formula; space group; system; experiment; theory; remark; result
trigonal Al5GaP6; P31m; -1.6% equibiaxial strain in (0001); -; PBEsol; -; "energy relative to the unstrained cell 6.381 meV/atom; mean in-plane stress, positive in tension -3.162 GPa"
Zr3CN2; C2/m; C2/m order with 56% unlike pairs; -; PBEsol; -; formation energy -1.7 eV per atom
orthorhombic Ba2SrTi3O9; Amm2; -; -; MACE-MPA-0 (machine-learned potential); -; volume 13 Å³ per atom
monoclinic Ga4Al2SbPAs4; C2; +1% equibiaxial strain in (001); -; GFN1-xTB (tight binding); -; "energy relative to the unstrained cell 1.194 meV/atom; mean in-plane stress, positive in tension 0.794 GPa"
hexagonal ThSi; P63/mmc; input structure: wurtzite (B4); -; WC; doubtful: it includes the strain energy of another functional's geometry; energy relative to the Pnma structure 602.8 meV/atom
BaCaAsI; Pmm2; -; -; PET-OMat-S (machine-learned potential); without LO-TO splitting; highest zone-center phonon 222 cm⁻¹
Sn4S7Se; R3m; +3.6% biaxial strain in the (0001) plane; -; HSE06; -; calculated band gap 1.6 eV
monoclinic W3NbS4Te4; Pm; -; -; PBE+D3(BJ); -; volume 22 Å³ per atom
tetragonal PbCuTe2; P4/mmm; -; -; MACE-MPA-0 (machine-learned potential); -; bulk modulus 44 GPa
rhombohedral In2PBi; R3m; -; -; LAK; -; volume 34 Å³ per atom
HfZrNb2O8; P2/m; +1.5% uniaxial strain along [010]; -; PBE; -; volume 11 Å³ per atom
tetrataenite (NiFe); -; -; "a = 2.533, c = 3.582 Å (tetrataenite, X-ray diffraction); NiFe (tetrataenite, P4/mmm): density = 8.28 g/cm³"; PBEsol; -; "density 8.822 g/cm³; mean distance to the nearest neighbour 2.474 Å; lattice constant a 2.474 Å; lattice constant c 3.524 Å; shortest distance from Ni to another atom 2.474 Å"